MoYBa2O6 (space group P2_1/c) / r2SCAN+U / per-atom electron population of the occupied Ba(5p) states 5.9 / barycentre of the filled part of the Ba 5p band referenced to the valence band edge Ev -12.43 eV / per-atom electron population of the occupied Y(4d) states 1.3 / barycentre of the filled part of the Y 4d band referenced to the valence band edge Ev -3.90 eV / per-atom electron population of the occupied Mo(4d) states 3.4 / barycentre of the filled part of the Mo 4d band referenced to the valence band edge Ev -4.89 eV
HfK3S3 (space group C2/m) / r2SCAN+rVV10 / per-atom electron population of the occupied K(3p) states 6.0 / barycentre of the filled part of the K 3p band referenced to the valence band edge Ev -15.90 eV / per-atom electron population of the occupied Hf(5d) states 3.0 / per-atom electron population of the occupied S(3p) states 5.0 / barycentre of the filled part of the S 3p band referenced to the valence band edge Ev -4.26 eV